At the DFT-PBEsol level, tetragonal Sr2RuTaO6 [P4/mmm] (+1.5% [110] uniaxial strain) shows a lattice constant a of 3.990 Å, a lattice constant c of 7.885 Å, a density of 7.321 g/cm³, a mean distance to the nearest neighbour of 2.109 Å, a shortest distance from Sr to its first shell of neighbours of 2.656 Å and a longest distance from Sr to its first shell of neighbours of 2.962 Å.
At the DFT-PBE level, orthorhombic Fe2Al5Ge5 [Cmcm] shows a lattice constant a of 5.474 Å, a lattice constant b of 12.43 Å and a lattice constant c of 11.33 Å.
According to DFT (r2SCAN), hexagonal HfMo2N3 [P-6m2] has a lattice constant a of 2.932 Å, a lattice constant c of 17.09 Å, a density of 10.76 g/cm³, a mean distance to the nearest neighbour of 2.208 Å, a shortest distance from N to its first shell of neighbours of 2.192 Å and a longest distance from N to its first shell of neighbours of 2.245 Å.
According to DFT-PBE, Zn4Sn2SiGeO12 [R3] (at 2.5 GPa) has a lattice constant a of 5.149 Å, a lattice constant c of 27.05 Å, a density of 6.350 g/cm³, a mean distance to the nearest neighbour of 1.916 Å, a shortest distance from Zn to its first shell of neighbours of 1.978 Å and a longest distance from Zn to its first shell of neighbours of 2.017 Å.
At the DFT (r2SCAN) level, LaCu3Pt2 [P6/mmm] (+0.8% uniaxial strain along [1-100]) shows a lattice constant a of 5.271 Å, a lattice constant c of 4.237 Å, a density of 11.79 g/cm³, a mean distance to the nearest neighbour of 2.675 Å, a shortest distance from Pt to its first shell of neighbours of 2.604 Å and a longest distance from Pt to its first shell of neighbours of 2.610 Å.
At the DFT-PBEsol level, Hf2Zr4CB5 [P3m1] (-2% uniaxial strain along [0001]) shows a lattice constant a of 3.403 Å, a lattice constant c of 16.47 Å, a density of 7.919 g/cm³, a mean distance to the nearest neighbour of 2.379 Å, a shortest distance from Hf to its first shell of neighbours of 2.330 Å and a longest distance from Hf to its first shell of neighbours of 2.435 Å.
According to rev-vdW-DF2, trigonal Ti2ZrS3Se3 [P3m1] (+4.5% [1-100] uniaxial strain) has a lattice constant a of 3.645 Å, a lattice constant c of 17.44 Å, a density of 4.419 g/cm³, a mean distance to the nearest neighbour of 2.532 Å, a shortest distance from Zr to its first shell of neighbours of 2.660 Å and a longest distance from Zr to its first shell of neighbours of 2.685 Å.
According to PBE+U, CsNaNiO2 [C2/m] has a lattice constant a of 12.28 Å, a lattice constant b of 3.481 Å, a lattice constant c of 9.274 Å and a β of the conventional cell of 110.8 °.
At the DFT (LDA) level, monoclinic In5GaN6 [Cm] shows a lattice constant a of 12.64 Å, a lattice constant b of 3.433 Å, a lattice constant c of 8.174 Å, a density of 7.054 g/cm³, a mean distance to the nearest neighbour of 2.063 Å and a β of the conventional cell of 105.0 °.
At the PBE+U level, YMn4Ni3O12 [Im-3] shows a lattice constant a of 7.370 Å.
At the r²SCAN+D3(BJ) level, MoReS2Se2 [P-6m2] (-0.5% biaxial strain in the (0001) plane) shows a lattice constant a of 3.180 Å, a lattice constant c of 12.75 Å, a density of 7.502 g/cm³, a mean distance to the nearest neighbour of 2.462 Å, a shortest distance from S to its first shell of neighbours of 2.405 Å and a longest distance from S to its first shell of neighbours of 2.405 Å.
At the PBE+D3(BJ) level, hexagonal SbNbTe4 [P-6m2] (1 GPa) shows a lattice constant a of 3.634 Å, a lattice constant c of 14.07 Å, a density of 7.484 g/cm³, a mean distance to the nearest neighbour of 2.911 Å, a shortest distance from Sb to its first shell of neighbours of 3.035 Å and a longest distance from Sb to its first shell of neighbours of 3.035 Å.
At the DFT-PBE level, monoclinic Dy2Co3Ge5 [C2/c] shows a lattice constant a of 11.06 Å, a lattice constant b of 11.79 Å, a lattice constant c of 5.739 Å and a β of the conventional cell of 119.3 °.
At the DFT-PBEsol level, orthorhombic RhAl5 [Amm2] (-1.5% [010] uniaxial strain) shows a lattice constant a of 4.445 Å, a lattice constant b of 2.918 Å, a lattice constant c of 13.87 Å, a density of 4.388 g/cm³, a mean distance to the nearest neighbour of 2.664 Å and a shortest distance from Al to its first shell of neighbours of 2.614 Å.
Experimentally, HfTiO4 (Pbcn) at ambient pressure has a density of 7.21 g/cm³. According to DFT-PBE, monoclinic hafnium titanate (HfTiO4) [P21/m] (1.5 GPa) has a lattice constant a of 5.307 Å, a lattice constant b of 3.395 Å, a lattice constant c of 7.440 Å, a density of 7.405 g/cm³, a mean distance to the nearest neighbour of 1.985 Å and a shortest distance from O to its first shell of neighbours of 1.954 Å.
Experimentally, Sr4PtO6 (R-3c) has a = 9.74, c = 11.9 Å (K4CdCl6 type, X-ray diffraction). According to DFT-PBEsol, Sr4PtO6 [R-3c] has a lattice constant a of 9.696 Å, a lattice constant c of 11.86 Å, a density of 6.619 g/cm³, a mean distance to the nearest neighbour of 2.239 Å, a shortest distance from Sr to its first shell of neighbours of 2.450 Å and a longest distance from Sr to its first shell of neighbours of 2.746 Å.